First-principles data

tungsten at the coincidence-lattice interface of copper (111) with the nitrogen-terminated (0001) face of WC-type TaN, substitutional solute on the Cu sublattice at 0.2 Å from the interfacial plane, 0.66 nm² per solute, 4:3 supercell matching, rotation 30°, in-plane strain in TaN of -0.6% and -0.6% | DFT (r2SCAN) (remark: not checked against measurements; an idealized interface, with no sites tried inside the TaN; the two sides sheared, so it depends on the coverage) | dopant or impurity segregation energy, bulk Cu substitutional site as zero (negative if trapped) -2.30 eV
W at the Σ27 (115)[1-10] symmetric tilt grain boundary in fcc Cu, one solute atom per 1.00 nm² | RPBE (remark: the same calculation in r2SCAN missed its lab check) | minimum segregation energy over all sites, relative to a substitutional site in bulk Cu (negative if bound) -0.26 eV
Mg at the coherent Cu(111)–2 ML h-BN interface, substituting on the most open Cu site, one solute atom per 0.66 nm², matched at 1:1 surface cells, rotated by 0°, BN strained by 0.7% and 0.7% | r²SCAN+rVV10 (remark: not checked against measurements; an idealized interface, with no sites tried inside the BN) | dopant or impurity segregation energy, bulk Cu substitutional site as zero (negative if trapped) -0.53 eV
interfacial Cr in the Cu(111)/Ti-TiN(111) coincidence interface (Ti-terminated TiN), one solute per 0.66 nm² of interface, lattice-matched at 4:3 surface cells with a 30° twist, mismatch strain of -2.4% and -2.4% taken up by TiN | DFT (r2SCAN) (remark: not checked against measurements; an idealized interface, with no sites tried inside the TiN) | minimum segregation energy over all sites, relative to a substitutional site in bulk Cu (negative if bound) -0.11 eV
Co at the coincidence interface of Cu(111) with two sheets of 2H-MoS2, substituting for Cu 3.1 Å from the interface plane, one solute atom per 1.04 nm², matched at 19:12 surface cells, rotated by 6.6°, MoS2 strained by -0.2% and -0.2% | r²SCAN+rVV10 (remark: not checked against measurements; an idealized interface, with no sites tried inside the MoS2) | dopant or impurity segregation energy, bulk Cu substitutional site as zero (negative if trapped) -0.03 eV
Ni at the coincidence interface of Cu(111) with C-terminated 3C-SiC(-1-1-1), one solute atom per 0.72 nm², matched at 13:9 surface cells, rotated by 13.9°, SiC strained by -1.4% and -1.4% | DFT (r2SCAN) (remark: not checked against measurements; an idealized interface, with no sites tried inside the SiC) | minimum segregation energy over all sites, relative to a substitutional site in bulk Cu (negative if bound) -0.04 eV
Br at the Cu/β-Si<sub>3</sub>N<sub>4</sub> coincidence phase boundary, (111) plane of Cu against (0001) plane of β-Si<sub>3</sub>N<sub>4</sub>, one solute per 0.50 nm² of interface, lattice-matched at 9:1 surface cells with a 0° twist, mismatch strain of -0.3% and -0.3% taken up by Si<sub>3</sub>N<sub>4</sub> | RPBE (remark: not checked against measurements; an idealized interface, with no sites tried inside the Si3N4) | minimum segregation energy over all sites, relative to a substitutional site in bulk Cu (negative if bound) -1.33 eV
As at the Cu(111)/Ru(0001) coincidence interface, in place of the most compressed Cu, solute density 1 per 0.72 nm², commensurate at 13:12 surface cells, rotated through 16.1°, Ru lattice strained by -2.7% and -2.7% | DFT (r2SCAN) (remark: not checked against measurements; an idealized interface, with no sites tried inside the Ru) | dopant or impurity segregation energy, bulk Cu substitutional site as zero (negative if trapped) 0.02 eV